DFT results

Crystal  Symmetry  Case  Method  Remark  Result
Cl/Si(001)-(2×1)  -  reaction SiH3(g) + Cl* → SiH3Cl(g) (abstraction by a radical) at a surface Ge atom next to Si, surface cell area 2.36 nm²  HSE06-D3(BJ)//r2SCAN+rVV10 with a ωB97M-V cluster correction  r2SCAN+rVV10 missed its lab check on barriers; no saddle was found  overall barrier height, largest energy difference between any state and a later, higher one, counting desorption 0.31 eV
β-Si3N4(0001) with 6.0 OH and 6.0 NH per nm²  -  bis(ethylcyclopentadienyl)ruthenium adsorbed on a full inhibitor layer of (dimethylamino)trimethylsilane (bound by SiMe3(NMe2) + H* → SiC3H9* + C2H7N; 2.0 per nm²), less one molecule per cell,, 1.50 nm² cell  transition-state theory on ωB97M-V//r2SCAN+rVV10  not checked against measurements; the slab has a lower form; with estimated vibrations  E_a(molecular desorption, 250 °C) in the Arrhenius rate law 1.13 eV; log10 of the rate constant for non-dissociative desorption in s⁻¹ at 150 °C 4.8; log10 of the rate constant for non-dissociative desorption in s⁻¹ at 250 °C 7.4; log10 of the rate constant for non-dissociative desorption in s⁻¹ at 350 °C 9.1
amorphous InGaZnO4 with 6.9 OH per nm²  -  reaction O-H* + HfCl4 → O-HfCl3* + HCl, 1.16 nm² cell, gas at 10 Pa  transition-state theory on r2SCAN+rVV10  this method missed its lab check on sticking probabilities; includes a rearrangement of the surface; one patch of a glass that a learned potential made; the adsorbed molecule has a nearly broken bond; the slab has a lower form  activation energy of the reaction from the adsorbed state, from the local Arrhenius slope at 250 °C 1.41 eV; log₁₀ of the Arrhenius prefactor for the surface reaction starting from the adsorbed state, in s⁻¹, at 250 °C 12.8; log10 of the first-order rate constant for reaction of the adsorbed species, in s⁻¹, at 250 °C -0.8
gas-phase ion-pair formation e⁻ + Y(OMe)3 → Y(OMe)2⁺ + OCH3⁻ + e⁻  -  -  ωB97M-V//ωB97X-D3(BJ)  not checked against measurements  thermodynamic energy threshold E_thr at 0 K 8.69 eV
gas-phase ion-pair formation e⁻ + MgCl(NMe2) → Mg(NMe2)⁺ + Cl⁻ + e⁻  -  -  B2GP-PLYP-D3(BJ)//ωB97X-D3(BJ)  not checked against measurements; a ground state's spin is unsure  thermodynamic energy threshold E_thr at 0 K 8.11 eV
rutile tin dioxide  -  substitutional La impurity at the Sn site, at the chemical-potential limit giving the lowest formation energy, Δμ(La) = -8.19 eV, Δμ(Sn) = -3.41 eV (elemental references)  r2SCAN with HSE06 band edges + a polaron self-interaction correction  not checked against measurements  defect formation energy of the 0 charge state for E_F at the valence band edge 4.22 eV
polar orthorhombic (Pca21) ZrO2  -  (001) film at -2% biaxial strain, uniform polarization reversal through the tetragonal structure  HSE06 on r2SCAN+rVV10 geometries  -  theoretical bandgap energy (at the transition state) 5.85 eV
NHN(a) → N2(a) + H(a) on HfN(100)-Hf/N  -  -  RPBE//rev-vdW-DF2  not checked against measurements; the program warned about an electronic state  reaction energy with each species adsorbed separately -0.56 eV
gaseous SbF3⁺  -  doublet, cation of: antimony trifluoride  ωB97X-D3(BJ)  -  zero-point energy E_ZP 0.168 eV
Si(111):H with one H per top Si  -  etch step (*Si)SiF3 + HF(g) + HF(g) → *SiH + HF(g) + SiF4(g) (HF breaking the last Si-Si back bond, with a second HF as the proton's relay; once the site has reacted with 2 HF), surface unit cell of 1.15 nm²  r2SCAN+rVV10  not checked against measurements  co-adsorption energy of both molecules before reaction (negative if bound) -0.67 eV; reaction energy ΔE = E(separated products) − E(separated reactants) -1.73 eV; ΔE from separated reactants to adsorbed products, prior to desorption -2.29 eV; E_des,total (both gaseous products) 0.56 eV
gas-phase dissociative ionization e⁻ + In(CH2Ph)Cl2 → InCl2 + CH2Ph⁺ + 2 e⁻  -  -  r2SCAN-D4//ωB97X-D3(BJ)  not checked against measurements  thermodynamic energy threshold E_thr at 0 K 9.22 eV
NH adsorbed on fluorinated α-Al2O3(0001), with 15.3 bridging F per nm²  -  coverage 0.73 per nm², intact  RPBE-D3//r2SCAN+rVV10  not checked against measurements; at best metastable, as a reacted form is lower in r2SCAN+rVV10  adsorbate binding energy E_b (more negative = stronger binding) -0.11 eV
rhombohedral Ca3Cu2Al7  R-3m  r2SCAN-optimized geometry  r2SCAN + Boltzmann transport with a constant mean free path  not checked against measurements  orbital magnetoresistance with the field perpendicular to the current (three-axis average, field × mean free path = 100 T nm) 2.6 %; orbital magnetoresistance with the field perpendicular to the current (three-axis average, field × mean free path = 1000 T nm) 58 %; ordinary (orbital) longitudinal magnetoresistance averaged over three axes at a field–mean-free-path product of 100 T nm 1.0 %; ordinary (orbital) longitudinal magnetoresistance averaged over three axes at a field–mean-free-path product of 1000 T nm 18 %
vacancy-compensated Mg-doped Hf0.5Zr0.5O2 (monoclinic, P21/c) with 3.12% Mg on cation sites and 1.56% vacancies on O sites  -  film constrained in plane to the (001) net of the polar phase, biaxially strained by -3%, own lowest-energy orientation, alloy modeled by one Zr16Hf15MgO63 SQS  PBEsol  not checked against measurements  mean static k value at fixed strain 17.9; out-of-plane static permittivity at fixed strain, long axis along the film normal and twofold axis in plane 15.5; orientationally averaged ε_∞ 5.11; minimum principal value of the static relative permittivity tensor at fixed strain 15.2; intermediate principal static dielectric constant at constant strain 18.7; maximum principal static dielectric constant, strain-clamped 19.9
AlN (wurtzite), Ca content 8.33% and Ti content 8.33% of cation sites  -  zero stress, one Al40Ca4Ti4N48 special quasirandom structure (SQS)  r2SCAN  the same calculation in r2SCAN+rVV10 missed its lab check  optical dielectric constant normal to the c-axis 4.70; electronic dielectric constant along [0001] 4.97
CuCl2(001)  -  reaction CuBr* + Cl* → Cu vacancy + CuClBr(g) at a top Cu atom (originally bonded to 4 Cl), 1.67 nm² cell  HSE06-D3(BJ)//r2SCAN+rVV10  not checked against measurements; a lower magnetic state may exist; its electronic state is in doubt  etch product desorption energy 3.68 eV
h-boron nitride  P63/mmc  H interstitial adjacent to a B vacancy defect, at the measured lattice, charge -2, C1 symmetry  RPBE  the structure may be metastable in r2SCAN  length of the defect's H-N bond 1.069 angstrom; H...N separation between the hydrogen of the defect and the closest acceptor it points towards 1.619 angstrom
dissociation of adsorbed CF2 into adsorbed CF and F on Ir(211)  -  -  RPBE//rev-vdW-DF2  -  forward barrier E_a,fwd, referenced to the adsorbed reactant 0.76 eV
HN(CH3)2/Mo3Si(110) (Si-terminated)  -  -  rev-vdW-DF2  this method missed its lab check on binding energies  free energy of adsorption with harmonic vibrational contributions at 200 °C and 10 Pa 0.12 eV; free energy of adsorption with harmonic vibrational contributions at 300 °C and 10 Pa 0.38 eV; free energy of adsorption with harmonic vibrational contributions at 400 °C and 10 Pa 0.64 eV
gas-phase reaction InMe2F → InMeF + Me  -  -  r2SCAN-D4//PBE0-D3(BJ)  not checked against measurements  bond-breaking enthalpy at 298 K 234.0 kJ/mol
one Hf atom in Rh(100) (substitutional site, top surface layer)  -  -  rev-vdW-DF2  this method missed its lab check on pure metals  substitution energy of Hf for Rh relative to bulk Hf and bulk Rh -2.58 eV; impurity segregation energy, E(this site) − E(same site type 3.7 Å deep) -0.29 eV
bare Mo(110) slab  -  HfCl4 adsorbed on a full inhibitor layer of pyridine (bound by pyridine → C5H4N* + ½ H2; 4.6 per nm²), 1.54 nm² surface unit cell  transition-state theory on optB88-vdW//r2SCAN+rVV10  not checked against measurements; with estimated vibrations  log10 of the rate constant for non-dissociative desorption in s⁻¹ at 150 °C 12.7
gaseous AlCl2(NSi2H6)⁻  -  doublet, anion of: dichloro(disilylamido)aluminium  ωB97X-D3(BJ)  -  Hirshfeld atomic charge of Al 0.18 e; min. signed Hirshfeld charge on one Cl atom -0.34 e; most positive chlorine Hirshfeld atomic charge -0.32 e; Hirshfeld charge on the disilylamido ligand -0.53 e; spin population (Hirshfeld) of the aluminum atom 0.73; lowest Hirshfeld spin population among the chlorine atoms 0.07
the gas-phase reaction Al(NEt2)3 + HF → AlF(NEt2)2 + HNEt2  -  -  ωB97M-V//PBE0-D3(BJ)  not checked against measurements  molar enthalpy of reaction, Δ_rH_m, at 298 K -105.5 kJ/mol; Gibbs energy change on reaction at 298 K and 1 bar -120 kJ/mol; Gibbs energy change on reaction at 500 K and 1 bar -130 kJ/mol; Gibbs energy change on reaction at 700 K and 1 bar -140 kJ/mol
ZnEt2 adsorbed on Ge(100)-(2×1), with one Cl on each dimer atom  -  coverage 0.78 per nm², intact  RPBE-D3//r2SCAN+rVV10  not checked against measurements; at best metastable, as a reacted form is lower in r2SCAN+rVV10  adsorbate binding energy E_b (more negative = stronger binding) -0.31 eV
Cu2O(100) with 5.6 bridging OH per nm² (a model of copper's native oxide)  -  tricarbonyl(cycloheptatriene)molybdenum adsorbed, 1.43 nm² cell  transition-state theory on rev-vdW-DF2//r2SCAN+rVV10  not checked against measurements  E_a(molecular desorption, 250 °C) in the Arrhenius rate law 0.65 eV; log10 of the rate constant for non-dissociative desorption in s⁻¹ at 150 °C 10.2; log10 of the rate constant for non-dissociative desorption in s⁻¹ at 250 °C 11.7; log10 of the rate constant for non-dissociative desorption in s⁻¹ at 350 °C 12.7
Si-terminated fluorite NiSi2(111) / about 10 Å of melt-quenched TaN / Si-terminated fluorite NiSi2(111) junction  -  lowest-energy pick from 3 small samples, bottom up, close-packed rows parallel, leads twinned with respect to each other  r2SCAN + Landauer transport  this method missed its lab check on sharp joins of pure metals; a learned potential made the glass  area-normalized resistance 9.45 fΩ m²; mean electron reflection probability 84.3 %; specific Landauer conductance (per unit area) 0.08915 ×10¹⁵ S/m²
cubic gallium arsenide (GaAs)  F-43m  Tl_Ga at the (111) extrinsic stacking fault, defect charge of 0  r2SCAN (VASP)  -  Q_Bader(Tl), site nearest the fault plane 0.4 e; d_min(Tl–As) at the site closest to the fault plane 2.632 angstrom; off-center displacement of Tl at the site closest to the fault plane 0.00 angstrom; Q_Bader(Tl), far from the fault 0.4 e; d_min(Tl–As) far from the fault 2.635 angstrom; off-site shift Δr(Tl) at a site remote from the fault 0.00 angstrom
gas-phase dissociative electron attachment e⁻ + C6H5Br → Ph⁻ + Br  -  parent molecule: bromobenzene  CCSD(T)//ωB97X-D3(BJ)  not checked against measurements  thermodynamic energy threshold E_thr at 0 K 2.36 eV
amorphous InGaZnO_x (In/Ga/Zn molar ratio 1/3/2)  -  O atom (bonded to 2 Ga and 1 Zn; 2.44 Å from the defect) at an O vacancy (charge +2; the missing O was bonded to 2 In, 1 Ga and 1 Zn; nearest metals In at 2.1 Å, Ga at 2.2 Å, Zn at 2.5 Å, Zn at 3.6 Å and In at 3.6 Å)  LAK on r2SCAN geometries  such values missed their lab check; a learned potential made the glass  ¹⁷O quadrupole coupling C_Q (eQV_zz/h) 5.02 MHz
amorphous oxide of In and Zn in the atomic ratio 1:1  -  O atom (bonded to 2 In and 2 Zn; 3.30 Å from the defect) at interstitial H (charge -1; as H on metal; nearest metals In at 1.8 Å, Zn at 2.3 Å, Zn at 2.7 Å, Zn at 2.9 Å and Zn at 3.0 Å)  r2SCAN  such values missed their lab check; a learned potential made the glass; usually not the lowest form at this charge; includes a lasting rearrangement of the glass  ¹⁷O quadrupole coupling C_Q (eQV_zz/h) -1.24 MHz; asymmetry η_Q of the quadrupole coupling tensor 0.08
AlN(0001) surface terminated by NH2 on three quarters of the top Al and by NH3 on the remaining quarter  -  inhibitor layer of butylphosphonic acid (bound by BuPO3H2 → PC4H10O3* + H*), 1.00 nm² surface unit cell  ωB97M-V//r2SCAN+rVV10  r2SCAN+rVV10 missed its lab check on layers' densities and losses; the polar slab has an unscreened field; this layer may not form  reaction energy per additional molecule on increasing the coverage from 0 to 1 nm⁻² -1.53 eV; reaction energy per additional molecule on increasing the coverage from 1 to 2 nm⁻² -1.72 eV; reaction energy per additional molecule on increasing the coverage from 2 to 3 nm⁻² -1.47 eV; reaction energy per additional molecule on increasing the coverage from 3 to 4 nm⁻² -1.52 eV; reaction energy per additional molecule on increasing the coverage from 4 to 5 nm⁻² -0.72 eV